Simulation summary

Within vdW-DF3-opt1, Au4Cu in I4/mmm is found to have an average DOS within approximately ±0.2 eV of the Fermi level of 0.299 states/eV per atom.

Within MS1, MnNi6Al in P4/mmm (at the lattice parameters of MnNi6In) is found to have an average DOS within approximately ±0.2 eV of the Fermi level of 0.416 states/eV per atom, an electron spin polarization in an energy window around E_F of -4.62 % and a largest atomic spin magnetic moment of 3.750 μB.

Ca3Y in P4/nmm was studied in TPSS, where its average DOS within approximately ±0.2 eV of the Fermi level equals 1.374 states/eV per atom.

cobalt phosphorus trisulfide in C2/m was studied in LDA, where its average DOS within approximately ±0.2 eV of the Fermi level equals 0.535 states/eV per atom.

Within vdW-DF, Au2Pb3 in P6_3/mmc ((0001) plane strained biaxially by -0.5%) is found to have an average DOS within approximately ±0.2 eV of the Fermi level of 0.538 states/eV per atom, a strain energy E_s of -0.113 meV per atom and a ⟨σ_∥⟩ (tension positive) of -0.206 GPa.

CoAu2CuSn4 in P3m1 was studied in r2SCAN, where its average DOS within approximately ±0.2 eV of the Fermi level equals 0.407 states/eV per atom.

Ru7Al2 in P-3m1 (at the lattice parameters of Fe7Al2) was studied in BEEF-vdW, where its average DOS within approximately ±0.2 eV of the Fermi level equals 0.747 states/eV per atom, its electron spin polarization in an energy window around E_F equals -13.54 % and its largest atomic spin magnetic moment equals 0.756 μB.

Within GAM, RuNiAl2 in P4/mmm is found to have an average DOS within approximately ±0.2 eV of the Fermi level of 0.379 states/eV per atom, a Fermi velocity averaged over the Fermi surface of 4.974 10⁵ m/s, an arithmetic mean of the Voigt and Reuss shear moduli of 114.4 GPa, an E_VRH of 281.0 GPa, a stiffness matrix element C11 of 279.7 GPa and a stiffness matrix element C12 of 125.8 GPa.

Within r2SCAN, VRu3 in Pm-3m is found to have an average DOS within approximately ±0.2 eV of the Fermi level of 1.087 states/eV per atom and a Fermi velocity averaged over the Fermi surface of 4.688 10⁵ m/s.

Within LDA, Rh4Cu2In2BC in I4/mmm is found to have an average DOS within approximately ±0.2 eV of the Fermi level of 0.345 states/eV per atom.

TiFe2CoNi in P4mm (on the lattice of MnFe2CoNi) was studied in HISS, where its average DOS within approximately ±0.2 eV of the Fermi level equals 0.331 states/eV per atom, its electron spin polarization in an energy window around E_F equals -23.33 % and its largest atomic spin magnetic moment equals 3.179 μB.

Ta5W3 in R32 (+2% [0001] uniaxial strain) was studied in PBEsol, where its average DOS within approximately ±0.2 eV of the Fermi level equals 1.090 states/eV per atom, its strain energy E_s equals 2.556 meV per atom and its longitudinal stress in uniaxial tension (+) or compression (−) equals 2.405 GPa.